* interface between CuAl and ZnO (0001): r2SCAN with HSE06 band edges (remark: this method failed its lab check) electron Schottky barrier -0.86 eV, hole Schottky barrier 3.36 eV
* PdSi on Si(111), with segregated Al: r²SCAN interfacial energy per unit area (γ_int) 0.61 J m-2
* interface between YB12 and N-terminated diamond (100): r2SCAN with HSE06 band edges (remark: this method failed its lab check) electron Schottky barrier 1.00 eV, hole Schottky barrier 4.30 eV
* interface between Fe3Ga and AlN (0001): r2SCAN with HSE06 band edges (remark: this method failed its lab check) electron Schottky barrier 2.48 eV, hole Schottky barrier 3.13 eV
* amorphous Al0.6Mg0.4O0.95N0.24 on GaN: dielectric-dependent PBE0 (remark: a learned potential made the glass) calculated band gap of the dielectric 5.284 eV
* tetragonal Nb5Ge3 (101)/hexagonal Cr2AlC (0001) interface: r2SCAN+rVV10 work per unit area to separate the interface into two free surfaces 4.70 J m-2, minimum distance across the interface d_min 2.46 Å, contact potential difference Φ(Nb5Ge3) − Φ(Cr2AlC) -0.65 eV
* amorphous Hf0.8Zr0.2O2 on 4H-SiC: dielectric-dependent PBE0 (remark: a learned potential made the glass) calculated band gap of the dielectric 6.065 eV
* tetragonal ZnSnAs2 (110)/rhombohedral Ba2BiSbO6 (11-20) interface: r2SCAN+rVV10 work per unit area to separate the interface into two free surfaces 0.79 J m-2, minimum distance across the interface d_min 1.83 Å, potential step due to the interface dipole 0.85 eV
* cubic Ta3Al2C (110)/cubic CdS (110) interface: r2SCAN+rVV10 (remark: this method failed a lab check: work of separation) work per unit area to separate the interface into two free surfaces 1.81 J m-2
* cubic Ti3AlC (100)/orthorhombic Ag2GeS3 (110) interface: r2SCAN+rVV10 (remark: this method failed a lab check: work of separation) work per unit area to separate the interface into two free surfaces 2.92 J m-2
* Nb(110) on Sc2O3(110) (bixbyite structure): r2SCAN+rVV10 (remark: this method failed a lab check: a work of adhesion's change between two substrates) reversible work per unit area to separate the interface into two free surfaces 1.71 J m-2, adhesion work (no more than twice the surface energy of the metal) 1.71 J m-2, equilibrium wetting angle θ_eq 108 deg
* rhombohedral ZnPdF6 (01-12)/cubic SrMnO3 (111) interface: r2SCAN+rVV10 work per unit area to separate the interface into two free surfaces 1.67 J m-2, minimum distance across the interface d_min 1.94 Å, potential step due to the interface dipole 3.34 eV